Relaxed structures from a DFT study of Ga on In's site next to Mo on In's site in In2O3 (Ia-3)

They can include metastable forms and reference structures, such as a clean host or a free molecule. Learned potentials proposed many of the starting structures, and made any amorphous part.

A periodic cell (GaIn62MoO96, charge +1, net moment 2 μB), relaxed in DD-r2SCAN (23.2% exact exchange):
160
Lattice="-10.079 0 10.079 -10.079 0 -10.079 0 -10.079 -10.079" pbc="T T T"
In -10.455 -10.033 -17.651
O -8.918 -8.971 -16.682
O -11.743 -8.827 -16.33
In -10.107 -7.575 -15.49
In -7.568 -9.74 -15.117
O -13.557 -8.891 -14
O -11.183 -6.599 -13.957
O -8.984 -8.523 -13.941
O -6.228 -8.969 -13.556
In -4.699 -10.066 -12.593
In -12.599 -7.555 -12.599
In -7.564 -7.556 -12.602
In -10.417 -5.038 -12.607
O -11.264 -8.966 -11.635
O -8.887 -6.144 -11.634
O -14.01 -8.52 -11.266
O -6.124 -6.603 -11.265
O -11.189 -3.467 -11.265
O -8.511 -8.888 -11.18
O -3.888 -8.536 -11.212
O -11.635 -6.214 -11.197
In -10.076 -7.557 -10.419
In -12.599 -9.738 -10.078
In -7.547 -5.383 -10.078
In -12.597 -4.687 -10.08
Mo -2.548 -9.721 -10.034
In -15.12 -7.56 -9.738
In -5.004 -7.531 -9.719
In -10.066 -2.517 -9.739
O -16.686 -8.891 -8.973
O -6.536 -8.888 -8.971
O -13.559 -6.218 -8.976
O -8.517 -3.854 -8.971
O -11.681 -1.092 -9.02
O -11.185 -8.517 -8.889
O -1.246 -8.446 -8.872
O -8.955 -6.598 -8.889
O -3.377 -6.317 -8.88
O -14.003 -3.469 -8.891
O -3.721 -9.008 -8.584
O -13.935 -8.973 -8.516
O -16.308 -6.147 -8.523
O -6.195 -6.15 -8.52
O -11.262 -3.883 -8.52
O -8.927 -1.1 -8.524
In -17.638 -7.555 -7.552
In -12.6 -7.556 -7.561
In -7.549 -7.561 -7.557
Ga -2.474 -7.521 -7.554
In -14.78 -5.037 -7.558
In -9.735 -5.035 -7.559
In -12.606 -2.512 -7.55
In -7.558 -2.523 -7.555
In -4.662 -5.084 -7.531
O -1.231 -6.227 -6.702
O -8.884 -8.972 -6.591
O -11.268 -6.135 -6.599
O -6.215 -3.95 -6.593
O -16.313 -3.936 -6.597
O -13.936 -1.097 -6.611
O -3.834 -6.723 -6.295
O -11.194 -1.52 -6.251
O -16.238 -8.525 -6.224
O -6.131 -8.529 -6.24
O -14.014 -6.597 -6.228
O -8.976 -3.477 -6.23
O -11.64 -8.886 -6.144
O -18.628 -6.229 -6.144
O -8.521 -6.231 -6.147
O -3.477 -3.884 -6.136
O -13.564 -3.845 -6.146
O -6.599 -1.192 -6.143
In -10.08 -7.559 -5.381
In -15.127 -2.519 -5.378
In -5.038 -2.531 -5.373
In -2.496 -5.418 -5.071
In -12.611 -0.312 -5.059
In -7.563 -9.744 -5.034
In -12.601 -5.379 -5.04
In -17.647 -4.701 -5.041
In -7.557 -4.701 -5.04
In -15.127 -7.554 -4.7
In -5.018 -7.572 -4.718
In -10.084 -2.509 -4.708
O -13.559 -8.887 -3.91
O -16.681 -6.228 -3.934
O -6.587 -6.239 -3.947
O -1.555 -3.855 -3.943
O -11.633 -3.849 -3.94
O -14.012 -1.552 -3.859
O -8.521 -1.191 -3.931
O -9.003 -8.533 -3.827
O -11.192 -6.611 -3.84
O -16.226 -3.484 -3.849
O -6.143 -3.483 -3.847
O -3.929 -1.554 -3.822
O -6.236 -8.973 -3.486
O -13.935 -6.146 -3.482
O -3.847 -6.14 -3.512
O -18.968 -3.931 -3.48
O -8.888 -3.933 -3.488
O -11.273 -1.095 -3.502
In -7.569 -7.559 -2.522
In -12.615 -7.546 -2.513
In -15.46 -5.034 -2.52
In -10.416 -5.035 -2.524
In -5.376 -5.042 -2.529
In -17.632 -2.518 -2.52
In -12.6 -2.521 -2.521
In -7.558 -2.522 -2.52
In -2.51 -2.516 -2.522
In -14.781 -0.003 -2.516
In -9.739 0.001 -2.521
O -3.853 -3.894 -1.559
O -8.9 -6.151 -1.549
O -13.919 -3.95 -1.543
O -16.312 -1.102 -1.547
O -6.199 -1.113 -1.549
O -11.381 -9.059 -1.394
O -6.148 -6.601 -1.196
O -11.185 -3.493 -1.186
O -19.05 -1.558 -1.186
O -8.962 -1.553 -1.189
O -8.586 -8.887 -1.092
O -11.638 -6.244 -1.113
O -16.672 -3.851 -1.104
O -6.593 -3.856 -1.108
O -13.563 -1.196 -1.102
O -3.433 -1.101 -1.027
In -10.103 -7.539 -0.302
In -15.114 -2.531 -0.33
In -5.049 -2.524 -0.332
In -7.559 -5.382 -0.002
In -12.589 -4.725 0.023
In -17.646 -0.339 0.005
In -7.549 -0.335 0.003
In -10.078 -2.517 0.338
O -8.526 -3.855 1.104
O -11.64 -1.19 1.113
O -8.973 -6.607 1.196
O -14.012 -3.529 1.197
O -16.231 -1.562 1.194
O -6.145 -1.555 1.193
O -11.266 -3.929 1.562
O -8.887 -1.098 1.556
In -9.75 -5.05 2.513
In -12.6 -2.528 2.524
In -7.567 -2.522 2.522
In -15.463 -0.005 2.522
In -10.421 0.001 2.522
In -5.369 -0.001 2.515
O -13.935 -1.124 3.495
O -8.985 -3.49 3.847
O -11.193 -1.555 3.861
O -6.599 -1.189 3.933
In -12.601 -0.336 5.042
In -10.077 -2.518 5.382
O -8.53 -1.19 6.153
O -11.274 -1.084 6.616
In -9.75 -0.01 7.584

A periodic cell (GaIn62MoO96, charge +3), relaxed in r2SCAN:
160
Lattice="-10.1569 0 10.1569 -10.1569 0 -10.1569 0 -10.1569 -10.1569" pbc="T T T"
O -8.885 -9.043 -16.811
O -11.695 -8.955 -16.343
In -10.155 -7.602 -15.569
In -7.657 -9.859 -15.221
O -13.662 -8.959 -14.083
O -9.027 -8.599 -14.05
O -11.268 -6.639 -14.029
O -6.236 -9.05 -13.802
In -12.692 -7.609 -12.686
In -7.616 -7.61 -12.716
In -10.498 -5.076 -12.693
O -11.339 -9.036 -11.718
O -8.958 -6.195 -11.726
O -3.971 -8.599 -11.382
O -6.196 -6.653 -11.375
O -11.275 -3.503 -11.371
O -8.577 -8.952 -11.289
O -14.1 -8.612 -11.263
O -11.734 -6.28 -11.258
In -10.163 -7.619 -10.489
In -12.645 -9.852 -10.198
In -2.538 -9.823 -10.163
In -7.622 -5.432 -10.156
In -12.704 -4.742 -10.161
In -15.256 -7.562 -9.848
In -5.081 -7.627 -9.825
In -10.163 -2.555 -9.823
O -16.744 -9.013 -9.001
O -6.653 -8.958 -9.032
O -9.065 -6.66 -8.953
O -13.68 -6.334 -9.013
O -3.52 -6.265 -9.039
O -8.573 -3.868 -9.03
O -14.121 -3.533 -8.973
O -11.708 -1.207 -9.049
O -11.367 -8.606 -8.928
O -1.103 -8.593 -8.946
O -3.875 -9.042 -8.598
O -16.45 -6.227 -8.579
O -6.293 -6.2 -8.59
O -11.355 -3.982 -8.59
O -8.902 -1.112 -8.586
O -14.186 -9.172 -8.469
In -17.828 -7.603 -7.675
In -12.695 -7.623 -7.561
In -7.631 -7.631 -7.61
In -2.536 -7.614 -7.619
In -14.909 -5.076 -7.612
In -9.827 -5.1 -7.615
In -4.76 -5.089 -7.627
In -7.681 -2.555 -7.567
In -12.694 -2.548 -7.617
In -10.497 0 -7.618
O -6.291 -3.919 -6.654
O -9.009 -9.045 -6.631
O -11.368 -6.229 -6.627
O -1.195 -6.184 -6.64
O -16.45 -3.962 -6.649
O -14.032 -1.124 -6.647
O -16.13 -8.832 -6.485
O -6.206 -8.59 -6.263
O -14.159 -6.691 -6.277
O -3.962 -6.632 -6.272
O -9.065 -3.523 -6.26
O -11.262 -1.566 -6.284
O -6.595 -1.138 -6.256
O -18.722 -6.287 -6.207
O -8.599 -6.279 -6.193
O -13.673 -3.907 -6.198
O -3.537 -3.847 -6.208
O -11.813 -9.046 -6.096
In -10.162 -7.63 -5.396
In -5.083 -2.567 -5.402
In -15.24 -2.539 -5.419
In -7.616 -9.82 -5.073
In -12.694 -5.423 -5.063
In -2.542 -5.418 -5.077
In -17.779 -4.728 -5.078
In -7.637 -4.746 -5.064
In -12.696 -0.336 -5.076
In -15.161 -7.641 -4.707
In -5.075 -7.623 -4.731
In -10.177 -2.546 -4.725
O -3.817 -1.471 -4.113
O -13.558 -9.027 -3.986
O -16.78 -6.308 -4.009
O -6.636 -6.264 -3.966
O -11.73 -3.883 -3.961
O -1.571 -3.864 -3.976
O -8.585 -1.224 -3.973
O -9.028 -8.586 -3.871
O -11.267 -6.646 -3.871
O -16.356 -3.514 -3.865
O -6.183 -3.485 -3.875
O -14.132 -1.566 -3.872
O -6.276 -9.049 -3.48
O -14.023 -6.224 -3.503
O -3.876 -6.197 -3.502
O -19.122 -3.96 -3.516
O -8.956 -3.96 -3.501
O -11.353 -1.109 -3.506
In -7.622 -7.594 -2.552
In -12.693 -2.545 -2.554
In -2.529 -2.534 -2.578
In -4.7 -0.011 -2.593
In -9.802 -10.133 -2.536
In -12.67 -7.628 -2.526
In -15.577 -5.092 -2.548
In -10.5 -5.071 -2.531
In -5.414 -5.069 -2.545
In -17.786 -2.551 -2.528
In -7.622 -2.542 -2.523
In -14.897 -0.003 -2.524
In -9.808 -0.004 -2.536
O -11.342 -9.043 -1.55
O -8.961 -6.185 -1.571
O -14.031 -3.978 -1.584
O -3.874 -3.943 -1.595
O -6.256 -1.094 -1.616
O -16.43 -1.124 -1.462
O -6.204 -6.628 -1.206
O -11.278 -3.497 -1.191
O -19.207 -1.554 -1.195
O -9.032 -1.559 -1.188
O -3.493 -1.2 -1.185
O -8.577 -8.92 -1.099
O -11.727 -6.271 -1.112
O -16.797 -3.869 -1.087
O -6.639 -3.871 -1.117
O -13.658 -1.206 -1.121
In -15.201 -2.562 -0.379
In -5.071 -2.527 -0.358
In -10.174 -7.602 -0.343
In -7.64 -5.393 -0.019
In -12.701 -4.74 -0.006
In -17.822 -0.304 -0.023
In -7.615 -0.335 0.001
In -10.156 -2.536 0.345
O -8.595 -3.876 1.122
O -9.056 -6.632 1.184
O -14.163 -3.479 1.202
O -6.201 -1.565 1.178
O -11.758 -1.206 1.156
O -16.192 -1.339 1.367
O -11.369 -3.963 1.569
O -8.999 -1.108 1.589
In -9.821 -5.066 2.543
In -12.685 -2.577 2.543
In -7.625 -2.524 2.537
Mo -15.534 -0.009 2.515
In -5.419 0 2.54
In -10.554 -0.023 2.594
O -14.224 -1.016 3.254
O -9.081 -3.482 3.875
O -11.492 -1.51 3.993
O -6.65 -1.198 3.96
Ga -12.531 -0.267 5.258
In -10.179 -2.522 5.415
O -8.6 -1.201 6.207
O -11.374 -1.02 6.615

A periodic cell (GaIn62MoO96, charge +2, net moment 1 μB), relaxed in r2SCAN:
160
Lattice="-10.1569 0 10.1569 -10.1569 0 -10.1569 0 -10.1569 -10.1569" pbc="T T T"
O -8.971 -9.039 -16.811
O -11.742 -8.958 -16.368
In -10.16 -7.615 -15.585
In -7.64 -9.83 -15.266
O -13.669 -8.954 -14.112
O -8.987 -8.589 -14.047
O -11.265 -6.642 -14.043
O -6.176 -9.145 -13.629
In -14.899 -10.153 -12.696
Mo -4.774 -10.122 -12.672
In -12.695 -7.617 -12.695
In -7.622 -7.602 -12.689
In -10.507 -5.073 -12.698
O -11.335 -9.037 -11.73
O -8.959 -6.193 -11.724
O -4.289 -8.7 -11.624
O -6.18 -6.658 -11.354
O -8.557 -8.961 -11.279
O -14.117 -8.585 -11.346
O -11.73 -6.264 -11.277
O -11.263 -3.499 -11.339
In -10.157 -7.61 -10.5
In -12.698 -9.815 -10.158
In -7.616 -5.42 -10.152
Ga -2.422 -9.929 -10.078
In -12.684 -4.73 -10.147
In -15.241 -7.617 -9.812
In -5.096 -7.629 -9.82
In -10.144 -2.538 -9.807
O -3.524 -6.316 -9.077
O -11.761 -1.171 -9.099
O -16.814 -8.958 -9.036
O -6.623 -8.959 -9.033
O -1.152 -8.664 -8.987
O -11.274 -8.587 -8.965
O -9.034 -6.656 -8.956
O -13.671 -6.266 -9.045
O -8.584 -3.885 -9.04
O -14.108 -3.5 -8.956
O -3.794 -9.147 -8.877
O -14.039 -9.048 -8.568
O -16.438 -6.194 -8.587
O -6.273 -6.202 -8.588
O -11.348 -3.939 -8.581
O -8.969 -1.121 -8.588
In -2.535 -7.643 -7.665
In -15.58 -10.155 -7.612
In -10.501 -10.148 -7.619
In -17.779 -7.611 -7.617
In -12.688 -7.601 -7.633
In -7.608 -7.616 -7.603
In -14.896 -5.075 -7.617
In -9.809 -5.077 -7.617
In -4.737 -5.088 -7.613
In -12.695 -2.533 -7.614
In -7.618 -2.548 -7.628
In -10.503 -0.007 -7.615
O -1.207 -6.205 -6.666
O -16.436 -3.963 -6.651
O -14.029 -1.088 -6.673
O -8.949 -9.043 -6.641
O -11.35 -6.184 -6.646
O -6.279 -3.968 -6.645
O -6.157 -8.604 -6.299
O -3.95 -6.669 -6.305
O -14.109 -6.643 -6.277
O -9.037 -3.507 -6.273
O -11.274 -1.567 -6.287
O -11.723 -8.933 -6.198
O -16.364 -8.597 -6.24
O -18.743 -6.278 -6.187
O -8.581 -6.279 -6.191
O -13.67 -3.872 -6.192
O -3.525 -3.866 -6.161
O -6.655 -1.201 -6.205
In -10.143 -7.611 -5.425
In -15.241 -2.534 -5.426
In -5.11 -2.536 -5.423
In -7.617 -9.829 -5.078
In -12.69 -5.416 -5.08
In -2.534 -5.422 -5.082
In -17.775 -4.743 -5.077
In -7.616 -4.739 -5.08
In -12.697 -0.336 -5.074
In -15.216 -7.604 -4.751
In -5.078 -7.616 -4.739
In -10.156 -2.545 -4.739
O -16.791 -6.316 -3.957
O -6.644 -6.266 -3.956
O -11.721 -3.888 -3.958
O -13.68 -9 -3.921
O -9.076 -8.602 -3.859
O -11.27 -6.666 -3.875
O -1.605 -3.842 -3.94
O -16.354 -3.526 -3.885
O -6.167 -3.487 -3.874
O -14.117 -1.567 -3.891
O -8.565 -1.201 -3.949
O -4.153 -1.367 -3.678
O -6.293 -9.034 -3.512
O -14.025 -6.228 -3.49
O -3.877 -6.182 -3.511
O -19.124 -3.97 -3.512
O -8.95 -3.968 -3.509
O -11.337 -1.119 -3.513
In -12.665 -7.643 -2.553
In -7.637 -7.613 -2.539
In -15.568 -5.077 -2.538
In -10.499 -5.083 -2.538
In -5.406 -5.069 -2.533
In -7.617 -2.559 -2.544
In -17.78 -2.54 -2.542
In -12.694 -2.537 -2.541
In -2.496 -2.478 -2.466
In -9.798 0 -2.54
O -8.977 -6.199 -1.554
O -14.03 -3.965 -1.566
O -3.866 -3.879 -1.578
O -16.443 -1.112 -1.569
O -6.132 -1.041 -1.628
O -11.539 -9.141 -1.431
O -6.202 -6.632 -1.198
O -11.261 -3.515 -1.197
O -19.209 -1.565 -1.202
O -8.974 -1.567 -1.186
O -8.655 -8.959 -1.109
O -11.752 -6.312 -1.119
O -16.802 -3.886 -1.12
O -6.624 -3.84 -1.114
O -13.667 -1.199 -1.121
O -3.467 -1.014 -1.08
In -10.19 -7.628 -0.312
In -15.236 -2.539 -0.341
In -5.037 -2.517 -0.322
In -7.622 -5.414 -0.002
In -12.699 -4.736 0.001
In -17.783 -0.338 -0.002
In -7.64 -0.327 0.036
In -10.157 -2.543 0.347
O -8.589 -3.88 1.113
O -11.736 -1.201 1.127
O -9.059 -6.653 1.205
O -14.121 -3.52 1.214
O -16.345 -1.565 1.203
O -6.215 -1.559 1.153
O -11.364 -3.966 1.572
O -8.969 -1.116 1.576
In -9.817 -5.08 2.541
In -7.623 -2.544 2.543
In -5.387 -0.006 2.495
In -12.697 -2.545 2.555
O -14.046 -1.117 3.611
O -9.048 -3.512 3.88
O -11.28 -1.557 3.89
O -6.64 -1.197 3.94
In -12.667 -0.297 5.063
In -10.163 -2.547 5.419
O -8.62 -1.198 6.199
O -11.406 -1.088 6.644
In -9.855 0 7.645

A periodic cell (GaIn62MoO96, charge +1, net moment 2 μB), relaxed in r2SCAN:
160
Lattice="-10.1569 0 10.1569 -10.1569 0 -10.1569 0 -10.1569 -10.1569" pbc="T T T"
In -10.537 -10.11 -17.788
O -8.987 -9.04 -16.812
O -11.834 -8.897 -16.456
In -10.185 -7.634 -15.61
In -7.626 -9.815 -15.234
O -13.662 -8.96 -14.106
O -11.27 -6.651 -14.066
O -9.052 -8.588 -14.05
O -6.275 -9.037 -13.659
In -4.734 -10.144 -12.691
In -12.696 -7.613 -12.696
In -7.622 -7.614 -12.699
In -10.498 -5.077 -12.705
O -11.35 -9.034 -11.727
O -8.958 -6.193 -11.726
O -14.116 -8.585 -11.352
O -6.173 -6.655 -11.352
O -11.277 -3.492 -11.351
O -8.575 -8.958 -11.268
O -3.915 -8.604 -11.295
O -11.727 -6.261 -11.285
In -10.153 -7.616 -10.501
In -12.696 -9.813 -10.156
In -7.605 -5.425 -10.157
In -12.694 -4.723 -10.158
Mo -2.568 -9.797 -10.111
In -15.237 -7.619 -9.813
In -5.041 -7.588 -9.796
In -10.145 -2.537 -9.814
O -11.777 -1.097 -9.09
O -16.817 -8.961 -9.042
O -6.584 -8.958 -9.04
O -11.273 -8.582 -8.96
O -9.022 -6.651 -8.959
O -13.663 -6.264 -9.043
O -8.582 -3.885 -9.039
O -14.11 -3.495 -8.961
O -1.258 -8.513 -8.943
O -3.401 -6.363 -8.946
O -3.744 -9.075 -8.652
O -14.044 -9.041 -8.581
O -16.433 -6.197 -8.587
O -6.241 -6.198 -8.585
O -11.348 -3.912 -8.584
O -8.999 -1.111 -8.588
In -17.774 -7.614 -7.61
In -12.697 -7.614 -7.62
In -7.606 -7.62 -7.616
Ga -2.493 -7.58 -7.613
In -14.894 -5.076 -7.617
In -9.809 -5.074 -7.617
In -4.697 -5.124 -7.588
In -12.704 -2.531 -7.609
In -7.617 -2.543 -7.613
O -1.239 -6.277 -6.756
O -11.354 -6.184 -6.652
O -14.046 -1.106 -6.663
O -8.953 -9.039 -6.643
O -16.438 -3.965 -6.649
O -6.262 -3.98 -6.646
O -16.364 -8.59 -6.272
O -6.178 -8.595 -6.288
O -3.861 -6.777 -6.342
O -14.121 -6.648 -6.275
O -9.044 -3.503 -6.277
O -11.282 -1.533 -6.298
O -11.73 -8.956 -6.194
O -18.771 -6.276 -6.192
O -8.585 -6.278 -6.196
O -13.668 -3.875 -6.195
O -3.503 -3.915 -6.185
O -6.651 -1.2 -6.192
In -10.158 -7.617 -5.423
In -5.077 -2.55 -5.415
In -15.244 -2.538 -5.42
In -7.621 -9.819 -5.073
In -2.515 -5.46 -5.111
In -12.699 -5.421 -5.079
In -17.784 -4.737 -5.08
In -7.615 -4.737 -5.079
In -12.708 -0.314 -5.098
In -5.057 -7.63 -4.754
In -15.244 -7.612 -4.736
In -10.162 -2.528 -4.743
O -16.811 -6.275 -3.963
O -6.64 -6.286 -3.975
O -11.725 -3.88 -3.969
O -1.568 -3.886 -3.971
O -8.586 -1.199 -3.959
O -13.663 -8.957 -3.941
O -9.072 -8.598 -3.859
O -11.28 -6.663 -3.871
O -16.353 -3.51 -3.881
O -6.192 -3.509 -3.878
O -14.118 -1.564 -3.89
O -3.957 -1.567 -3.854
O -6.283 -9.041 -3.512
O -14.044 -6.194 -3.508
O -3.878 -6.188 -3.538
O -19.116 -3.959 -3.505
O -8.958 -3.962 -3.514
O -11.359 -1.105 -3.528
In -12.713 -7.605 -2.533
In -7.629 -7.618 -2.541
In -15.58 -5.073 -2.539
In -10.497 -5.074 -2.543
In -5.418 -5.081 -2.548
In -17.768 -2.538 -2.54
In -12.697 -2.541 -2.541
In -7.617 -2.542 -2.539
In -2.53 -2.535 -2.541
In -14.895 -0.003 -2.535
In -9.813 0.001 -2.54
O -8.97 -6.201 -1.562
O -14.029 -3.978 -1.556
O -3.884 -3.923 -1.572
O -16.437 -1.111 -1.56
O -6.245 -1.124 -1.562
O -11.473 -9.13 -1.4
O -6.198 -6.654 -1.204
O -11.273 -3.518 -1.194
O -19.196 -1.572 -1.194
O -9.029 -1.566 -1.197
O -8.653 -8.957 -1.103
O -11.729 -6.29 -1.124
O -16.803 -3.881 -1.114
O -6.645 -3.887 -1.118
O -13.667 -1.204 -1.113
O -3.455 -1.106 -1.036
In -10.183 -7.597 -0.303
In -15.231 -2.55 -0.333
In -5.087 -2.543 -0.335
In -7.618 -5.424 -0.002
In -12.687 -4.76 0.023
In -17.784 -0.342 0.005
In -7.607 -0.338 0.003
In -10.156 -2.537 0.341
O -8.59 -3.886 1.115
O -11.731 -1.198 1.123
O -9.04 -6.659 1.205
O -14.12 -3.555 1.205
O -16.359 -1.575 1.201
O -6.194 -1.569 1.201
O -11.352 -3.957 1.575
O -8.957 -1.108 1.569
In -9.825 -5.089 2.533
In -12.698 -2.548 2.543
In -7.626 -2.542 2.542
In -15.584 -0.005 2.542
In -10.502 0.001 2.542
In -5.411 -0.002 2.533
O -14.044 -1.134 3.521
O -9.053 -3.516 3.878
O -11.281 -1.568 3.893
O -6.651 -1.197 3.961
In -12.699 -0.339 5.08
In -10.155 -2.538 5.424
O -8.595 -1.197 6.203
O -11.36 -1.093 6.668
In -9.825 -0.01 7.643
